With optPBE-vdW, we obtain for neutral hydrogen in an interstitial position (H_i) in Y6SnP2S3 (P-1, triclinic) (vs. pure elements, 36 atoms/cell) (remark: doubtful: it includes the strain energy of another functional's geometry) a defect formation enthalpy ΔHf of 0.51 eV. Calculations on chlorine-site tellurium (TeCl) in CdBiS2Cl (C2/m, monoclinic) (site fraction 1/6) with DFT (PBEsol) yield a calculated energy gap between occupied and unoccupied states of 0.000 eV.